Simulation summary

Formula; Space group; System; Theory; Remark; Result
(10-14) facet of MnCl₂; -; top Mn atom (originally bonded to 5 Cl) carrying 2 py (py = pyridine), 1.58 nm² surface cell; r2SCAN+rVV10; a state may be metastable; "Bader charge of the Mn atom 1.45 e; total Bader charge of the ligands 0.14 e; outward displacement of the Mn atom 0.75 Å; length of the Mn atom's shortest bond to the surface 2.52 Å; number of the Mn atom's remaining bonds to the surface 3"
beta-gallium oxide; -; Mnᵢ defect; r2SCAN; -; "Bader charge of the Mn atom (defect charge +4) 2.02 e; Bader charge of the Mn atom (defect charge +2) 1.42 e; Bader charge of the Mn atom (defect charge +1) 1.21 e"
diamond cubic Si; Fd-3m; interstitial Mn; r2SCAN; may be far off, from a poor partition; "Bader charge of the Mn atom (defect charge +2) 0.82 e; Bader charge of the Mn atom (defect charge +1) 0.61 e; Bader charge of the Mn atom (defect charge 0) 0.46 e"
3C-SiC; F-43m; Mn on Si's site; r2SCAN; -; "Bader charge of the Mn atom (defect charge +1) 1.28 e; Bader charge of the Mn atom (defect charge 0) 1.28 e; Bader charge of the Mn atom (defect charge -1) 1.23 e"
wurtzite GaN; P63mc; interstitial Mn; r2SCAN; -; "Bader charge of the Mn atom (defect charge +3) 1.36 e; Bader charge of the Mn atom (defect charge +2) 1.18 e; Bader charge of the Mn atom (defect charge +1) 0.84 e; Bader charge of the Mn atom (defect charge 0) 0.54 e"